Calculated properties

rVV10 run on Mn1 O8 Re2 (P-3m1), +1% isotropic strain within the (0001) plane (remark: not the ground state) finished: net magnetization = 0.45 Bohr magnetons per atom
DFT (r2SCAN) run on Br5 Cs2 I1 Mo1 (I4mm), -1.5% isotropic strain within the (001) plane finished: net magnetization = 0.22 Bohr magnetons per atom
DFT (PBEsol) run on Cr1 N3 V1 Zr1 (P3m1) finished: net magnetization = 0.37 Bohr magnetons per atom
DFT (LDA) run on Br1 Mn1 S2 Sb1 (C2/m), -1% isotropic strain within the (001) plane finished: net magnetization = 1.00 Bohr magnetons per atom
vdW-DF2 run on FeCo3Ni4 (Immm), on the lattice of FePt3Ni4 finished: net magnetization = 1.33 Bohr magnetons per atom
DFT (r2SCAN) run on Al2 Fe9 Pt1 (P-3m1), with the lattice vectors of Fe9Al2In finished: net magnetization = 2.04 Bohr magnetons per atom
LDA+U run on Ag1 Cu4 Dy1 (F-43m) (remark: doubtful: the run may have ended in a false, metastable or unconverged electronic or spin state) finished: net magnetization = 0.76 Bohr magnetons per atom; vs measured: saturation moment per atom = 1.47 μB (AuBe5 type, polycrystal, 4.2 K, extrapolated to infinite field, Faraday magnetization)
hybrid DFT (HSE06) run on GdSH (P4/nmm), at 6 GPa finished: net magnetization = 2.34 Bohr magnetons per atom
MN15-L run on Cr1 Mo2 N1 Pt1 (P4/mmm) (remark: doubtful) finished: net magnetization = 0.19 Bohr magnetons per atom
rev-vdW-DF2+SOC run on EuOBr (P4/nmm), +1.6% uniaxial strain along [001] finished: net magnetization = 1.99 Bohr magnetons per atom
DFT (PBEsol) run on Pt2 Pu1 Si2 (P4/nmm) (remark: not the ground state) finished: net magnetization = 1.06 Bohr magnetons per atom
optPBE-vdW run on Ca1 F6 Rh1 (R-3) finished: net magnetization = 0.12 Bohr magnetons per atom